Calculations on Sr3Co2CmO8 (No. 8) with r2SCAN+U yield an average Bader volume per Sr atom of 15.6 Å^3, an average Bader volume per Co atom of 7.0 Å^3, a ⟨V_Bader⟩(Cm) of 17.3 Å^3 and an average Bader volume per O atom of 12.5 Å^3.